DFT results

Crystal  System  Functional  Remark  Adsorption energy of the reacted state relative to the gas-phase molecule (negative if exothermic) [eV]
B₂H₆ on hydroxylated bixbyite In₂O₃(111) with 3.4 bridging OH per nm²  coverage 0.56 per nm², reacted: split into 2 × BH2 (on O) and H2 (unbound), 4 B-H bonds opened and 1 H-H bond formed  r2SCAN+rVV10  not checked against measurements; electrons probably enter the slab's conduction band, so it's sensitive to the cell and method; other products may be lower  -0.95
O₂ adsorbed on the clean TiC(100) surface  coverage 0.82 per nm², reacted: split into 2 × O (on C and Ti), 1 O-O bond opened  vdW-DF2  the same calculation in r2SCAN+rVV10 missed its lab check; other products may be lower  -4.99
O₂ on GaAs(100)-(2×2) capped by As-S mixed dimers  coverage 0.78 per nm², reacted: split into 2 × O (on As and Ga), 1 O-O bond opened  HSE06-D3//r2SCAN+rVV10  not checked against measurements; other products may be lower  -3.18
OH adsorbed on amorphous Ta2O5 with 4.7 OH per nm²  coverage 0.79 per nm², reacted: OH2 (with H from the surface, unbound)  ωB97M-V//r2SCAN+rVV10  not checked against measurements; one small patch, and a learned potential made the glass; the surface is metastable, as it has a lower form; other products may be lower  -0.96
acetic acid adsorbed on bare diamond(100), with symmetric dimers (2×1)  coverage 0.99 per nm², reacted: split into C2H3O2 (on C) and H (on C), 1 O-H bond opened  rev-vdW-DF2//r2SCAN+rVV10  the same calculation in r2SCAN+rVV10 missed its lab check; other products may be lower  -4.21
atomic N adsorbed on α-cristobalite SiO2(101) with 4.9 Si-H per nm²  coverage 0.61 per nm², reacted: NH (with H from the surface, on Si)  HSE06-D3//r2SCAN+rVV10  not checked against measurements; other products may be lower  -3.73
O₃ adsorbed at the bare (001) face of monoclinic ZrO₂  coverage 0.93 per nm², reacted: split into O2 (on Zr) and O (on O and Zr), 1 O-O bond opened  RPBE-D3//r2SCAN+rVV10  the surface is metastable, as it has a lower form; other products may be lower  -1.18
Zr(NEtMe)4 adsorbed on Si0.5Ge0.5(100), with OH on each dimer's Si and H on its Ge, on alternate sides of the row  coverage 0.41 per nm², reacted: ZrC12H33N4 (with H from the surface, on O)  RPBE-D3//r2SCAN+rVV10  not checked against measurements; one random arrangement of the alloy; other products may be lower  -2.15